Formula & Case & Method & Remark & Gibbs energy of the third reaction intermediate (adduct) minus the summed Gibbs energies of the individual reactants at 25 °C [kJ mol⁻¹] & Gibbs free energy change at 25 °C from the separated reactants to transition state 4 (H-transfer step) [kJ mol⁻¹] & ΔG for forming the fourth intermediate, an adduct, from the isolated reactants at 25 °C [kJ mol⁻¹] & Gibbs energy of the hydrogen-transfer transition state TS5 referenced to infinitely separated reactants at 25 °C [kJ mol⁻¹] & Gibbs free energy of the fifth intermediate (adduct) relative to the separated reactants at 25 °C [kJ mol⁻¹] & Gibbs free energy of TS6 (Si-N bond cleavage) relative to the separated reactants at 25 °C [kJ mol⁻¹] \\
\hline
aqueous scission of the silicon–nitrogen bond in Si(NH2)3-NHSi(CH3)3 (a molecular model for SiCN) by HF in the presence of H3O⁺ & explicit solvation by 3 extra waters, 1 molar etchant in preassociated form, associative channel & ωB97M-V/C-PCM//B3LYP-D4 & this method missed its lab check & -162.7 & -132.4 & -132.7 & -109.3 & -147.7 & -119.2 \\